compound  system  method  remark  net growth per cycle (GPC) of Ir at 400 °C [atoms/nm²]
thermal ALD of Ir on Ir(100) using sequential pulses of Ir(acac)3, O2 and H2  doses: 10 Pa for 2 s then 100 Pa for 10 s then 100 Pa for 10 s, with 5 s purges, acac: acetylacetonate  a mean-field microkinetic model on optB88-vdW//rev-vdW-DF2 (worse than guessing on published processes)  this model missed its lab check; the model has no sink for the precursor's carbon, so any that stays limits growth; saturation is unsure, as dense layers rebuild the surface; etching; that may be false, as this functional puts deposition too far uphill; the outcome rests on a by-product's vapour pressure, which is very unsure; etching may be this functional's error  -1.5